Compound	Symmetry	System	Method	Result	measured
Sc2CoIr5B2	P4/mbm	(001) surface	r²SCAN	surface energy per unit area 2.74 J m⁻²	-
YBiTe$_3$	R3m, rhombohedral	-	vdW-DF-cx	density 6.77 g/cm^3; formation energy with respect to competing phases 31 meV/atom	YBiTe3 (Bi2Te2S type, R-3m): density = 6.7 g/cm³ (X-ray density)
ZnSnF$_4$	P$\bar{1}$, triclinic	-	r²SCAN+rVV10	net magnetization 0.00 μB/atom	-
BaCu	P6$_3$/mmc, hexagonal	-	vdW-DF3-opt2	heat of formation -0.10 eV per atom	-
HgInAsSe	R3m, rhombohedral	-	HSE	hole Fermi surface complexity factor (HSE06) 1.0; HSE06 hole effective mass along the lightest direction 0.26 mₑ; maximum effective mass of holes over all directions with the HSE06 hybrid functional 0.88 mₑ; minimum vertical separation between the two highest valence bands near the VBM (HSE06) 0.09 eV; assured p-type complexity factor at the HSE06 level 1.0; assured hole density-of-states effective mass (HSE06) 0.33 mₑ	-
B2 ScRh	Pm-3m	(111) surface	r²SCAN	surface energy per unit area 2.01 J m⁻²	-
ordered Mg$_{0.2}$Zn$_{0.8}$Se	I$\bar{4}$, tetragonal	-	the study of doping limits (r²SCAN+rVV10, against HSE06's band edges)	p-type doping limit relative to the valence band maximum -0.29 eV; depth of the n-type pinning level below the bottom of the conduction band 0.02 eV; larger of the n-type and p-type doping limits 0.02 eV	-
BiCdO$_3$	R3, rhombohedral	-	HSE	calculated energy band gap 1.80 eV	-